{"compound": "vapor-phase conversion of HfH2(CH3O)2 and SiH4 into HfH3(CH3O) and SiH3OCH3 by exchange of ligands", "method": "PBE0-D3(BJ)//ωB97X-D3(BJ)", "remark": "not checked against measurements", "molar reaction enthalpy ΔrH at T = 298 K [kJ/mol]": 123.7}
{"compound": "the gas-phase oxidative addition IrCp + HCl → IrHCpCl", "method": "CCSD(T)//ωB97X-D3(BJ)", "remark": "the same calculation in ωB97M-V missed its lab check on transition metals' reaction enthalpies; strong spin-orbit coupling is left out", "molar reaction enthalpy ΔrH at T = 298 K [kJ/mol]": -356.6}
{"compound": "gas-phase abstraction Al(CH3CH(CH3)O)(CH3)2 + Cl → Al(CH3CH(CH3)O)(CH2)(CH3) + HCl", "method": "PW6B95-D3(BJ)//ωB97X-D3(BJ)", "molar reaction enthalpy ΔrH at T = 298 K [kJ/mol]": -16.1}
{"compound": "Sc(N(CH3)2)3(g) + NH2(g) → Sc(CH3NCH2)(N(CH3)2)2(g) + NH3(g)", "method": "PW6B95-D3(BJ)//ωB97X-D3(BJ)", "remark": "the same calculation in ωB97M-V missed its lab check on transition metals' reaction enthalpies", "molar reaction enthalpy ΔrH at T = 298 K [kJ/mol]": -113.0}
{"compound": "gas-phase proton-transfer reaction MoOCl3 + N2H4 → MoO(NH2NH)Cl2 + HCl", "method": "ωB97M-V//ωB97X-D3(BJ)", "remark": "this method missed its lab check on transition metals' reaction enthalpies", "molar reaction enthalpy ΔrH at T = 298 K [kJ/mol]": -33.9, "Gibbs free energy of reaction at 100 °C and 1 bar [kJ/mol]": -21.0, "Gibbs free energy of reaction at 200 °C and 1 bar [kJ/mol]": -18.3, "Gibbs free energy of reaction at 300 °C and 1 bar [kJ/mol]": -15.7, "Gibbs free energy of reaction at 400 °C and 1 bar [kJ/mol]": -13.4}
{"compound": "gas-phase reaction CH3NC(CH3)NCO → CH3NC(CH3)N + CO", "method": "CCSD(T)//PBE0-D3(BJ)", "remark": "not checked against measurements; the program warned about an electronic state; a species has a lower, rearranged form", "enthalpy change for the reaction at 298 K [kJ/mol]": 299.6}
{"compound": "gas-phase proton-transfer reaction SnCl3I + HI → SnCl2I2 + HCl", "method": "CCSD(T)//ωB97X-D3(BJ)", "molar reaction enthalpy ΔrH at T = 298 K [kJ/mol]": -24.2}
{"compound": "gas-phase reaction of the precursor Rh(hfac)(CO) with the co-reactant H2O, giving RhH(hfac)(OH)(CO) by oxidative addition", "system": "hfac: hexafluoroacetylacetonate", "method": "PBE0-D3(BJ)//ωB97X-D3(BJ)", "remark": "the same calculation in ωB97M-V missed its lab check on transition metals' reaction enthalpies; a species has a lower, rearranged form", "molar reaction enthalpy ΔrH at T = 298 K [kJ/mol]": -23.2}
{"compound": "gas-phase addition reaction of RuO4 with HF giving RuO3(OH)F", "method": "ωB97M-V//ωB97X-D3(BJ)", "remark": "not checked against measurements; a species has a lower, rearranged form", "molar reaction enthalpy ΔrH at T = 298 K [kJ/mol]": 84.9, "Gibbs free energy of reaction at 100 °C and 1 bar [kJ/mol]": 130.9, "Gibbs free energy of reaction at 200 °C and 1 bar [kJ/mol]": 143.4, "Gibbs free energy of reaction at 300 °C and 1 bar [kJ/mol]": 155.8, "Gibbs free energy of reaction at 400 °C and 1 bar [kJ/mol]": 168.1}
{"compound": "the gas-phase abstraction Cu(dmap)2 + OH → Cu(CH3N(CH3)CHCH(CH3)O)(dmap) + H2O", "system": "dmap: 1-dimethylamino-2-propoxide", "method": "PW6B95-D3(BJ)//ωB97X-D3(BJ)", "remark": "the same calculation in ωB97M-V missed its lab check on transition metals' reaction enthalpies", "molar reaction enthalpy ΔrH at T = 298 K [kJ/mol]": -144.4}
{"compound": "gas-phase abstraction pathway from ReF6 + CH3 to ReF5 + CH3F", "method": "PW6B95-D3(BJ)//ωB97X-D3(BJ)", "remark": "the same calculation in ωB97M-V missed its lab check on transition metals' reaction enthalpies; strong spin-orbit coupling is left out", "molar reaction enthalpy ΔrH at T = 298 K [kJ/mol]": -94.5}
{"compound": "vapor-phase conversion of Hf(CH3O)2(CH3)2 and Al(CH3)3 into Hf(CH3O)(CH3)3 and Al(CH3O)(CH3)2 by exchange of ligands", "method": "CCSD(T)//ωB97X-D3(BJ)", "remark": "not checked against measurements", "molar reaction enthalpy ΔrH at T = 298 K [kJ/mol]": 51.2}
{"compound": "vapor-phase conversion of TiH3Br and SiH4 into TiH4 and SiH3Br by exchange of ligands", "method": "CCSD(T)//ωB97X-D3(BJ)", "remark": "not checked against measurements", "molar reaction enthalpy ΔrH at T = 298 K [kJ/mol]": 139.4}
{"compound": "the gas-phase addition Nb((CH3)3CN)(N(CH3)2)3 + HI → Nb((CH3)3CNH)(N(CH3)2)3I", "method": "PW6B95-D3(BJ)//ωB97X-D3(BJ)", "remark": "not checked against measurements", "molar reaction enthalpy ΔrH at T = 298 K [kJ/mol]": -125.8}
{"compound": "gas-phase oxidative addition Ir(acac)(cod) + CH4 → IrH(acac)(CH3)(cod)", "system": "acac: acetylacetonate, cod: 1,5-cyclooctadiene", "method": "ωB97M-V//ωB97X-D3(BJ)", "remark": "this method missed its lab check on transition metals' reaction enthalpies; a species has a lower, rearranged form", "molar reaction enthalpy ΔrH at T = 298 K [kJ/mol]": 50.4, "Gibbs free energy of reaction at 100 °C and 1 bar [kJ/mol]": 103.1, "Gibbs free energy of reaction at 200 °C and 1 bar [kJ/mol]": 117.3, "Gibbs free energy of reaction at 300 °C and 1 bar [kJ/mol]": 131.2, "Gibbs free energy of reaction at 400 °C and 1 bar [kJ/mol]": 145.0}
{"compound": "the gas-phase protolysis TiCl4 + CH3C(O)OH → Ti(CH3C(O)O)Cl3 + HCl", "method": "CCSD(T)//ωB97X-D3(BJ)", "remark": "the same calculation in ωB97M-V missed its lab check on transition metals' reaction enthalpies", "molar reaction enthalpy ΔrH at T = 298 K [kJ/mol]": 1.4}
{"compound": "gas-phase Ru(p-cymene)(chd) + OH ⟶ Ru(cyclo[C(CH(CH2)(CH3))CHCHC(CH3)CHCH])(chd) + H2O", "system": "chd: 1,3-cyclohexadiene, cymene: p-cymene", "method": "r2SCAN-D4//ωB97X-D3(BJ)", "remark": "the same calculation in ωB97M-V missed its lab check on transition metals' reaction enthalpies", "molar reaction enthalpy ΔrH at T = 298 K [kJ/mol]": -76.5}
{"compound": "gas-phase protolysis SiH(N(CH3)2)3 + CH3OH → Si(N(CH3)2)3(OCH3) + H2", "method": "PW6B95-D3(BJ)//ωB97X-D3(BJ)", "molar reaction enthalpy ΔrH at T = 298 K [kJ/mol]": -113.5}
{"compound": "gas-phase proton-transfer reaction Hf(OH)3F + H2O → Hf(OH)4 + HF", "method": "CCSD(T)//ωB97X-D3(BJ)", "remark": "the same calculation in ωB97M-V missed its lab check on transition metals' reaction enthalpies", "molar reaction enthalpy ΔrH at T = 298 K [kJ/mol]": 51.6}
{"compound": "gas-phase oxidative addition Ir(EtCp) + Cl2 → Ir(EtCp)Cl2", "method": "PBE0-D3(BJ)//ωB97X-D3(BJ)", "remark": "the same calculation in ωB97M-V missed its lab check on transition metals' reaction enthalpies; strong spin-orbit coupling is left out", "molar reaction enthalpy ΔrH at T = 298 K [kJ/mol]": -593.9}
{"compound": "gas-phase proton-transfer reaction WH(O)F3 + H2 → WH2(O)F2 + HF", "method": "PBE0-D3(BJ)//ωB97X-D3(BJ)", "remark": "the same calculation in ωB97M-V missed its lab check on transition metals' reaction enthalpies", "molar reaction enthalpy ΔrH at T = 298 K [kJ/mol]": 99.8}
{"compound": "gas-phase proton-transfer reaction GeCl4 + H2O2 → GeCl3OOH + HCl", "method": "ωB97M-V//ωB97X-D3(BJ)", "molar reaction enthalpy ΔrH at T = 298 K [kJ/mol]": 28.9, "Gibbs free energy of reaction at 100 °C and 1 bar [kJ/mol]": 27.4, "Gibbs free energy of reaction at 200 °C and 1 bar [kJ/mol]": 27.0, "Gibbs free energy of reaction at 300 °C and 1 bar [kJ/mol]": 26.5, "Gibbs free energy of reaction at 400 °C and 1 bar [kJ/mol]": 26.0}
{"compound": "bimolecular gas-phase insertion step GeH2 + ScBr3 → Sc(GeH2Br)Br2", "method": "PBE0-D3(BJ)//ωB97X-D3(BJ)", "remark": "the same calculation in ωB97M-V missed its lab check on transition metals' reaction enthalpies; the bond is only partly broken in the product", "molar reaction enthalpy ΔrH at T = 298 K [kJ/mol]": -158.0}
{"compound": "gas-phase reaction between SiH3N(CH3)2 and atomic Br yielding SiH2N(CH3)2 and HBr by abstraction", "method": "CCSD(T)//ωB97X-D3(BJ)", "molar reaction enthalpy ΔrH at T = 298 K [kJ/mol]": 7.9}
{"compound": "gas-phase addition reaction of MoO2Cl2 with N2H4 giving MoO(NH2NH)(OH)Cl2", "method": "CCSD(T)//ωB97X-D3(BJ)", "remark": "not checked against measurements", "molar reaction enthalpy ΔrH at T = 298 K [kJ/mol]": -37.4}
{"compound": "vapor-phase conversion of SiCl3CH2CH3 and Zn(C2H5)2 into SiCl2(CH2CH3)2 and Zn(C2H5)Cl by exchange of ligands", "method": "PW6B95-D3(BJ)//ωB97X-D3(BJ)", "remark": "not checked against measurements", "molar reaction enthalpy ΔrH at T = 298 K [kJ/mol]": -86.1}
{"compound": "the gas-phase abstraction Al(CH3CH(CH3)O)(CH3)2 + NH2 → Al(CH3C(CH3)O)(CH3)2 + NH3", "method": "PBE0-D3(BJ)//ωB97X-D3(BJ)", "molar reaction enthalpy ΔrH at T = 298 K [kJ/mol]": -67.9}
{"compound": "gas-phase HBr activation by RhCl(CO)2 through oxidative addition to yield RhHBrCl(CO)2", "method": "CCSD(T)//ωB97X-D3(BJ)", "remark": "the same calculation in ωB97M-V missed its lab check on transition metals' reaction enthalpies", "molar reaction enthalpy ΔrH at T = 298 K [kJ/mol]": -54.3}
{"compound": "the gas-phase protolysis Ni(acac)2 + HN(CH3)2 → Ni(N(CH3)2)(acac) + Hacac", "system": "Hacac: acetylacetone (enol), acac: acetylacetonate", "method": "r2SCAN-D4//ωB97X-D3(BJ)", "remark": "the same calculation in ωB97M-V missed its lab check on transition metals' reaction enthalpies; a ground state's spin is unsure", "molar reaction enthalpy ΔrH at T = 298 K [kJ/mol]": 94.0}
{"compound": "vapor-phase conversion of Hf(CH3O)4 and SiH2Cl2 into Hf(CH3O)3Cl and SiH2ClOCH3 by exchange of ligands", "method": "PBE0-D3(BJ)//ωB97X-D3(BJ)", "remark": "not checked against measurements", "molar reaction enthalpy ΔrH at T = 298 K [kJ/mol]": -50.2}
{"compound": "formation of RhH(Me-amd)I(CO) from Rh(Me-amd)(CO) and HI by gas-phase oxidative addition", "system": "Me-amd: N,N'-dimethylacetamidinate", "method": "ωB97M-V//ωB97X-D3(BJ)", "remark": "this method missed its lab check on transition metals' reaction enthalpies", "molar reaction enthalpy ΔrH at T = 298 K [kJ/mol]": -171.1, "Gibbs free energy of reaction at 100 °C and 1 bar [kJ/mol]": -114.4, "Gibbs free energy of reaction at 200 °C and 1 bar [kJ/mol]": -98.7, "Gibbs free energy of reaction at 300 °C and 1 bar [kJ/mol]": -83.1, "Gibbs free energy of reaction at 400 °C and 1 bar [kJ/mol]": -67.5}
{"compound": "gas-phase proton-transfer reaction Al(C2H5)(NH2)2 + NH3 → Al(NH2)3 + C2H6", "method": "r2SCAN-D4//ωB97X-D3(BJ)", "molar reaction enthalpy ΔrH at T = 298 K [kJ/mol]": -93.7}